* MgZnO<sub>2</sub> (Pmc21) with F replacing 6.25% of the O atoms, i.e. 2.6×10²¹ F atoms per cm³, ordered alloy, periodic array of neutral dopants, site beside 2 Mg and 2 Zn, at the undoped r2SCAN lattice, site symmetry m, no spin-orbit coupling: HSE06 on r²SCAN geometries (remark: not checked against measurements; another form is close in energy, and other methods may prefer it) doping shift ΔE<sub>v</sub> of the lowest-energy component of the split VB edge -0.497 eV, spectral weight of the lowest VBM-derived level 10 %, valence band edge shift due to doping (second split component from the bottom) -0.080 eV, weight of the second-lowest split VBM level in the spectral function 76 %
* an N vacancy near the interface of Al2SiO5 on GaN(0001), 1.5 Å into the GaN from interface 1, the Ga face, (0001), of GaN against Al2SiO5, at a site bonded to 4 Ga: hybrid DFT (HSE06) (remark: one site in one model) total spin magnetization in charge state 0 1 μ_B, shortest Ga···Ga separation across the vacancy, charge state 0 2.82 angstrom, Hirshfeld spin moment of the Ga atom carrying the most spin, charge state 0 0.20 μ_B
* diamond cubic silicon, Ga–Mn complex (Ga<sub>Si</sub>–Mn<sub>i</sub>), charge 0, spin 2, about Cs symmetry, nucleus: Si with 4 Si at 2.34 to 2.43 Å and 1 Mn at 2.45 Å, 2.45 Å from the atom with the most spin: PBEsol on HSE06 geometries (remark: the isotropic part lacks core polarization) Si-29 contact hyperfine constant 12.0 MHz, anisotropic ²⁹Si hyperfine constant b (A∥ = a + 2b) 1.27 MHz
* amorphous indium-gallium oxide (2:1 In:Ga), Ga atom (with a share of the trapped electrons; neighbours O at 1.96, 2.00, 2.02 and 2.02 Å; nearest metal In at 2.77 Å; 1.91 Å from the defect) at an O vacancy holding one H (charge -1; as H on metal; the missing O was bonded to 1 In and 2 Ga; nearest metals In at 1.7 Å, Ga at 1.9 Å, Ga at 2.4 Å, In at 3.2 Å and Ga at 3.4 Å): DFT (r2SCAN) (remark: a learned potential made the glass; it may ionize in a larger cell; metals trap two of the electrons, and in HSE06 such forms are almost never as stable as charge +1) change in atomic-sphere s occupancy Δn<sub>s</sub> (same atom, with the defect minus without) 0.10
* Mo at the Σ11 (113)[1-10] STGB in fcc Rh, substitutional at Rh site, 1.19 solute atoms/nm²: r²SCAN + Landauer transport (remark: this method missed its lab check on pure metals' clean boundaries; the solute hardly binds there; the solute's site lies off the boundary plane; may not be converged) solute-induced increase in specific grain boundary resistance 0.040 fΩ m², area-specific resistance 0.234 fΩ m², mean probability of electron backscattering at the interface 35.6 %, ballistic Landauer conductance per unit area 1.521 ×10¹⁵ S/m²
* amorphous indium-zinc oxide (5:1 In:Zn), O atom (bonded to 4 In; 2.70 Å from the defect) at interstitial H (charge -1; as H on metal; nearest metals In at 1.8 Å, In at 1.9 Å, Zn at 2.2 Å, Zn at 3.5 Å and In at 3.5 Å): HSE06 on r²SCAN geometries (remark: such values missed their lab check; a learned potential made the glass; usually not the lowest form at this charge) oxygen-17 quadrupolar coupling C_Q 3.34 MHz
* extra carbon atom in an interstitial position near the SiO<sub>2</sub>/SiC(1-100) boundary (4H polytype), host: amorphous SiO<sub>2</sub>, depth from interface 2: 5.1 Å, coordination at charge +2: 1 O + 1 Si, at charge -2: 1 O + 2 Si: hybrid DFT (HSE06) (remark: one site in one model; one charge is only metastable; includes a wider rearrangement of the stack; its depth differs with its charge; this method missed its lab check) ε(-1/-2) − E<sub>VBM</sub>, a-SiO<sub>2</sub> 6.98 eV, E<sub>CBM</sub>(a-SiO<sub>2</sub>) − ε(-1/-2) 0.50 eV
* bare MgO(100), etch step CF4(g) → CF3 (on 1 Mg and 1 O) + F (on 1 Mg), with the surface's Mg-O parted (CF4 breaking its C-F bond), 1.41 nm² cell: RPBE//r²SCAN+rVV10 (remark: not checked against measurements) adsorption energy ΔE<sub>ads</sub> of the unreacted species (more negative = more strongly bound) 0.19 eV, E(product) − E(separated reactants) 0.09 eV
* molybdenum mononitride (MoN) (Pnma, No. 62), Au at the N position: optB86b-vdW on r²SCAN geometries (remark: not checked against measurements; the perfect host can distort, which makes this less sure) Au impurity formation energy, referenced to bulk Au and N<sub>2</sub> 7.12 eV
* SiO<sub>2</sub>(101) (α-cristobalite, 4.9 NH<sub>2</sub>/nm²), band of the Si-N stretch of NH2 bonded to Si (mixed with the motion of the slab's own bonds; 4 modes per cell) at the reacting site after the step N-H* + HfCl4 → N-HfCl3* + HCl, 1.6 nm² per periodic cell: r²SCAN+rVV10 (remark: such values missed their lab check in r2SCAN+rVV10; one of several forms of this termination; the product may have lower forms) intensity-weighted mean harmonic frequency 884 cm-1, harmonic wavenumber with deuterium substituted for hydrogen 842 cm-1
* ordered In<sub>0.5</sub>Ga<sub>0.5</sub>As, struck As lattice atom, CuAu-ordered zinc blende structure, bonded to 2 Ga and 2 In, 144-atom cell at 0 K, kicked along [1 -0.15 -0.7], 42° from pointing at a bonded neighbour, on a line that passes 1.1 Å from the As atom 4.2 Å ahead, one trajectory after a recoil of 15.7 eV: r²SCAN molecular dynamics E<sub>pot</sub>(t = 676.29 fs) − E<sub>pot</sub>(perfect crystal) 10.13 eV, E<sub>pot</sub>(t = 1013.79 fs) − E<sub>pot</sub>(perfect crystal) 8.80 eV
* amorphous As2Se3, reaction As-Se + HF → As-F + H-Se of one molecule with one As-Se bond, at one 2.4 Å bond picked as typical, with the attacked As bonded to 3 Se, and the leaving Se to 2 As at an angle of 106° to the bond: r²SCAN+rVV10 (remark: a learned potential made the glass; the highest of 2 saddles; a higher saddle may lie on the way) transition-state ΔZPE with respect to the free molecule and the bare glass -0.02 eV
* amorphous InGaZnO_x (In/Ga/Zn molar ratio 3/1/1), O atom (bonded to 3 In and 1 Zn; 3.38 Å from the defect) at interstitial H (charge -1; as H on metal; nearest metals Zn at 1.6 Å, In at 2.3 Å, In at 2.6 Å, Zn at 3.7 Å and Ga at 3.7 Å): DFT (r2SCAN) (remark: such values missed their lab check; a learned potential made the glass; usually not the lowest form at this charge; includes a lasting rearrangement of the glass) oxygen-17 quadrupolar coupling C_Q -2.22 MHz, EFG asymmetry parameter η 0.50
* the reaction Ir(PF3)* → Ir* + PF3* on Si-terminated IrSi(011) (axes b < a < c) precovered with 16.5 Si per nm², 1.57 nm² cell: optB88-vdW//rev-vdW-DF2 (remark: the same calculation in rev-vdW-DF2 missed its lab check on clean surfaces' barriers; the surface itself rearranges; only an estimate, as no saddle converged; it binds differently on the clean surface) change in apparent activation energy relative to the clean surface, both measured from the gas phase -1.95 eV
* amorphous indium-zinc oxide (1:2 In:Zn), Zn atom (bonded to 4 O; 3.53 Å from the defect) at interstitial H (charge -1; as H on metal; nearest metals Zn at 1.6 Å, In at 2.2 Å, Zn at 2.4 Å, Zn at 3.1 Å and In at 3.3 Å): DFT (r2SCAN) (remark: not checked against measurements; a learned potential made the glass; usually not the lowest form at this charge; without the cell's charged background, about 0.2 eV higher per unit of positive charge; with the core hole its sign may differ) Zn 1s binding energy shift without final-state effects, relative to the Zn average in the defect-free film 0.00 eV, initial-state Zn 1s core-level shift (CLS) from the same atom's binding energy in the pristine structure -0.15 eV
* a Ge dangling bond (backed by three O) near the interface of nitrided GeO2 on Ge(001), 5.1 Å into the amorphous GeO2 from interface 1, total charge 0, reaction: Ge• + H2O → Ge-OH + H: LC-ωPBE (remark: one path at one site in one model; the released atom ends up bonded, not free; an end point may not be fully relaxed; the path dips below its end; not checked against measurements) final-state energy relative to the isolated neutral dangling bond and gas-phase H<sub>2</sub>O -0.15 eV